| formula | symmetry | system | measured | theory | remark | result |
|---|---|---|---|---|---|---|
| ZnPb (110) | Pm$\bar{3}$m, cubic | 12.9 Å thick | - | MACE-MPA-0 (machine-learned potential) | - | surface energy γ 0.30 J m⁻² |
| Bi$_{2}$Sb$_{2}$S$_{3}$Te$_{3}$ | - | chlorine substituting for sulfur (next to 3 Sb) in a sheet, 1/6 substitution | - | PBE+D3(BJ) | - | calculated maximum gap around the Fermi energy 0.685 eV; calculated electronic gap between occupied and empty levels 0.000 eV |
| Hf2WTiC4 | C2/m | - | - | DFT (r2SCAN) | - | calculated electronic band gap 0.00 eV |
| MgZn$_{3}$S$_{4}$ | P3m1, trigonal | neutral magnesium-site vacancy, pure-element reservoirs, 32-atom supercell | - | DFT-PBEsol | - | formation energy 5.48 eV |
| Ag | R-3m | (11-20) surface, 5.7 Å film | bulk Ag (Fm-3m): band gap = 0 eV (a metal, no gap) | LDA (VWN) | - | calculated electronic band gap 0.00 eV |
| Co$_{2}$BrCl$_{5}$ | Amm2, orthorhombic | - | - | DFT (LDA) | doubtful: it includes the strain energy of another functional's geometry | ΔE$_{mix}$ vs. P63/mcm CoCl$_{3}$ and P63/mcm CoBr$_{3}$ -0.139 meV atom⁻¹ |
| HfZrTiN$_{3}$ (010) | Imm2, orthorhombic | 9.0 Å thick | - | DFT-PBE | doubtful | mean density of states in a window of roughly ±0.2 eV centred on E$_{F}$ 0.459 states/eV per atom |
| CaZrPt6 | P4/mmm | Ta substituting for Zr, 1 in 4 | - | WC | doubtful | mean density of states in a window of roughly ±0.4 eV centred on E$_{F}$ 0.591 states/eV per atom |
| Sc$_{2}$SeTe$_{2}$ | P$\bar{6}$m2, hexagonal | - | - | DFT-PBE | - | polycrystalline shear modulus in the Voigt-Reuss-Hill approximation 16.62 GPa; E$_{Hill}$ 44.80 GPa; stiffness matrix element C11 74.92 GPa; stiffness matrix element C12 57.14 GPa; stiffness matrix element C13 12.08 GPa; stiffness matrix element C33 127.9 GPa |
| MAX-phase Nb$_{2}$GaC | - | neutral native gallium interstitial, 32-atom host supercell | - | DFT-PBEsol | - | largest displacement magnitude among host-lattice atoms 0.886 Å |
| PbSi$_{3}$CGe$_{3}$ (010) | Cm, monoclinic | 7.7 Å thick | - | DFT-PBEsol | - | surface energy γ 0.83 J m⁻² |
| SnGeSiN$_{4}$ | - | thin (100)-oriented layer, approximately 14 Å thick, indexed in the ordered unit cell, with Pb on the outermost Sn sites | - | DFT-PBE | - | EA 5.15 eV |